{"formula": "clean c-TaN(100) with a distorted structure", "case": "surface Ta atom (bonded to 5 N, and to O and C of the adsorbate; 0.6 Å below the adsorbate-free surface's top heavy atom; one of 2 alike) beside intact adsorbed W(CO)6, adsorption density 0.65 nm⁻²", "xc": "PBEsol ΔSCF on r²SCAN+rVV10 geometries", "remark": "its lab check passed, but had no case like this; the thin slab distorts; the surface is metastable, as it has a lower form; a lower magnetic state wasn't used; the slab is probably too thin, so it may be 0.4 eV off", "Ta 4f7/2 CLS relative to the substrate component [eV]": 0.04}